First-principles data

low-density amorphous InGaZnO4 (5.53 g/cm³), O atom (bonded to 2 Ga and 1 Zn; 3.29 Å from the defect) at interstitial H (charge -1; as a hydroxyl; nearest metals Zn at 2.3 Å, Zn at 2.4 Å, Ga at 3.0 Å, In at 3.0 Å and Zn at 3.0 Å) / r2SCAN (remark: not checked against measurements; a learned potential made the glass; metals trap two of the electrons, and in HSE06 such forms are almost never as stable as charge +1; includes a lasting rearrangement of the glass; without the cell's charged background, about 0.2 eV higher per unit of positive charge; with the core hole its sign may differ) / initial-state oxygen 1s core-electron binding energy minus its mean value in the film without defects 0.18 eV / initial-state oxygen 1s core-electron binding energy minus that of the same atom without the defect -0.13 eV